Computed values

monoclinic hafnium(IV) oxide, substitutional Ta impurity at the Hf site adjacent to a substitutional Si impurity at the Hf site, net charge +1 e; r2SCAN; Bader charge on a single Hf atom at 4.6 Å from the defect centre 2.65 e
HfZrO4 (Pc), Ti on Hf's site next to interstitial H, polar orthorhombic phase, Hf and Zr in alternate (001) planes, charge +1, atom: Hf with 7 O at 2.02 to 2.29 Å, 2.7 Å from the defect; r2SCAN; ground-state q_Bader(Hf) 2.65 e; Bader charge difference Δq of Hf (defective minus pristine crystal) -0.01 e